DFT results

Crystal  System  Functional  Remark  Result
single As vacancy near where Al2O3 meets the In-terminated (001) face of InAs  site 5.1 Å inside InAs from interface 1, where the upper (001) face of InAs, terminated by cations, meets Al2O3, with 4 In nearest neighbours  TASK  one site in one model; the same calculation in HSE06 missed its lab check  transition level above valence band of InAs (+1/-1) 0.54 eV
interstitial H near the HfO2/In-terminated InAs(001) interface  1.3 Å into the InAs from interface 1, the upper cation-terminated (001) face of InAs against HfO2, bonded to 1 O at charge +1, bonded to 1 O at charge -1  DFT-r2SCAN  one site in one model; one charge is only metastable; the H stays a proton, with its electrons on the stack's own atoms; its depth differs with its charge; the same calculation in HSE06 missed its lab check  transition level above valence band of InAs (+1/-1) 0.74 eV; transition level above valence band of InAs (0/-1) -0.72 eV